First-principles data

Compound, Symmetry, System, Method, Atomic volume [Å³ per atom]
GeSn2N4, P2_1/m, -, PET-MAD-S 1.6 (machine-learned potential), 15.3
Si2GeN4, P2_1/m, -2% [010] uniaxial strain, PET-OMAD-S+D3(BJ) (machine-learned potential), 10.8